We ran DFT-HSE06 on a native Sb interstitial in AlInSb2 in #115 (remark: further charges may be stable) and found that its (3+/+) transition level above the valence band is 0.04 eV, its (3+/+) transition level below the conduction band is 1.22 eV, its (+/0) donor level above the valence band is 0.58 eV, its (+/0) donor level below the conduction band is 0.68 eV, its (0/-) acceptor level above the valence band is 0.75 eV and its (0/-) acceptor level below the conduction band is 0.51 eV. We ran DFT-r2SCAN on the (101) surface of CaZnSbF in P4/nmm (ending in Ca over ZnF) and found that its vertical relaxation of surface calcium (negative towards the centre of the slab) is -0.47 Å. When Ga vacancy in CaGa2Se4 in Fddd (site 32h at 0.08 0.3 0.25) is calculated with r2SCAN with HSE06 band edges (remark: further charges may be stable), the emission linewidth at 300 K for electron capture by the -2 charge state is 0.38 eV. We ran DFT-HSE06 on F migration by the vacancy mechanism in HfO2 (polar orthorhombic, on O's site, paired with a vacancy of O, charge +3) (remark: The guest and the vacancy have formal charges of one sign, so they may repel, and be kept together only by the definition; this method missed its lab check) and found that its barrier height for migration in the [0 0 1] direction is 0.57 eV. When Si on Hf's site next to a vacancy of Hf in HfZrO4 in Pc (an ordered alloy) is calculated with DFT-r2SCAN, the metastable (2-/3-) triple acceptor level above the valence band is 1.23 eV. We ran r2SCAN with HSE06 band edges on B substituting for Ge in orthorhombic Ca2Ge (growth conditions most conducive to defect formation) and found that its formation energy in the 0 charge state with the Fermi level at the valence band maximum is 1.77 eV and its formation energy in the -1 charge state with the Fermi level at the valence band maximum is 2.11 eV. When F substituting for O in alpha-spodumene (AlLiSi2O6) (Wyckoff site 8f, x = 0.13, y = 0.27, z = 0.7) is calculated with DFT-HSE06, the (+/-) transition level above the valence band is 5.93 eV and the (+/-) transition level below the conduction band is 1.61 eV. When NaFe(SO4)F·2H2O(0 0 1) surface in #11 (top layer O, then O and 2 H, from the bulk band edges) is calculated with DFT-HSE06, the conduction band minimum below the vacuum level is 1.6 eV. We ran DFT-HSE06 on S substituting for F in C32H28F6N8O4Zn in #2 (2i site at (0.5, 1.0, 0.66)) and found that its (+/0) donor level above the valence band is 1.85 eV, its (+/0) donor level below the conduction band is 3.42 eV, its (0/-) acceptor level above the valence band is 2.20 eV and its (0/-) acceptor level below the conduction band is 3.07 eV. When the (0001) surface of C14 TiZn2 in P63/mmc (ending in 3 Zn over Ti) is calculated with DFT-r2SCAN, the work function φ is 4.7 eV. We ran DFT-r2SCAN on the (010) surface of CaNb2O6 in C2/m (ending in CaNb2O6 over CaNb2O6) and found that its occupied surface-state energy referenced to the valence band top is 0.40 eV and its scalar surface stress ½ Tr f (positive if tensile) is 1.3 N/m. When a neutral O vacancy in Nd2BaO4 in #62 (Wyckoff 4c, x = 0.38, y = 0.25, z = 0.52, oxygen-rich) is calculated with DFT-r2SCAN, the formation energy is 6.7 eV.